{"compound": "a-SiO2 with a low mass density", "system": "reaction Si-O + NH3 → Si-NH2 + H-O of one molecule with one Si-O bond, representative scissile bond of 1.63 Å, attacked Si center 4-fold coordinated by O, departing O 2-fold by Si with a bond angle of 127°", "method": "rev-vdW-DF2 on r2SCAN+rVV10 geometries", "remark": "barely checked against measurements; the glass is a bond-switching model; probably about 0.2 eV too low, to judge by coupled cluster on molecules", "energy of the activated complex relative to the free gas and the bare glass [eV]": 1.93}
{"compound": "a-GeSe", "system": "reaction Ge-Se + H2 → Ge-H + H-Se of one molecule with one Ge-Se bond, attack on Ge bonded to 2 Se and 1 Ge, at one 2.53 Å bond chosen for a low-energy TS, the leaving Se linking 2 Ge at 99°", "method": "r2SCAN+rVV10", "remark": "barely checked against measurements; a learned potential made the glass; probably about 0.2 eV too low, to judge by coupled cluster on molecules; the highest of 2 saddles; a higher saddle may lie on the way", "energy of the activated complex relative to the free gas and the bare glass [eV]": 0.85, "ΔE‡ relative to the molecule's lowest minimum beside the bond [eV]": 0.83}